First-principles data

CuMn$_2$AsSe$_4$ (Cm, No. 8), (001) in-plane biaxial strain of +1% | DFT (PBEsol) | mean atomic volume: 23 Å3/atom
Ga$_3$InP$_4$ (Cm, No. 8) | MACE-MPA-0 (machine-learned potential) | mean atomic volume: 22 Å3/atom
Pb$_2$HfSnO$_6$ (P4/mmm, No. 123) | DFT (PBE) | m$_e$*: 0.30 m0
MgRhP$_2$ (R3m, No. 160) | SevenNet-l3i5 (machine-learned potential) | lowest zone-center optical phonon frequency (negative if imaginary): 81.69 1/cm
Y$_2$Ni$_8$GaAl (Cmmm, No. 65) | PET-OMat-S (machine-learned potential) | formation energy from the elements: -0.5 eV/atom
PdNi (R$\bar{3}$m, No. 166) | MACE-MPA-0 (machine-learned potential) | mean atomic volume: 13 Å3/atom
zirconium orthogermanate (ZrGeO$_4$) (Cmmm, No. 65) | PBE+U | polycrystalline transverse sound velocity: 4.317 km/s | Debye temperature from elastic constants: 635.2 K
LiScSTe (Pmm2, No. 25) | BLYP (remark: without LO-TO splitting) | maximum zone-center phonon frequency (no LO-TO splitting): 363 1/cm